Compound; Symmetry; Case; lab value; Theory; Remark; Calculated VBM–CBM gap [eV]
hexagonal SrO (strontium monoxide); P63/mmc; (10-11) surface, 6.0 Å thick layer; bulk SrO (Fm-3m): band gap 5.7 eV; HSE06 hybrid DFT; -; 2.9
orthorhombic MgNiO4Zn2; Cmmm; -; -; HSE06 hybrid DFT; -; 3.3
orthorhombic GeNbTa(001) surface; Pnma; 16.9 Å thick layer; -; rev-vdW-DF2; -; 0.0
orthorhombic As2Sc3Se; Immm; -; -; r2SCAN meta-GGA; -; 0.0
SrFeRhAs2; I-4m2; (100) surface, 4.0 Å film; -; HSE06 hybrid DFT; -; 0.0
tetragonal Pd5Sc4Y; P4/mmm; -; -; SOGGA; -; 0.0
Hg3Zn2Te5; C2; (100) surface, 15.0 Å film; -; HSE06 hybrid DFT; -; 1.6
cubic Be3MnSe4; P-43m; -; -; HSE06 hybrid DFT; not the ground state; 2.7